VPtSi (F-43m) was studied in PBEsol, where its magnetization M equals 0.3 μB/atom. Within PBE, InAlO3 (Cc) (+3% uniaxial strain along [010], other dimensions held) (remark: doubtful) is found to have an orientationally averaged effective hole mass (harmonic average) of 9.181 m0. Al4TeSe2S (P3m1) was studied in MACE-MPA-0+D3(BJ) (machine-learned potential), where its formation energy from the elements equals -0.6 eV per atom. SnSi5C6 (Cm) was studied in r²SCAN, where its electron effective mass m* equals 0.37 m0.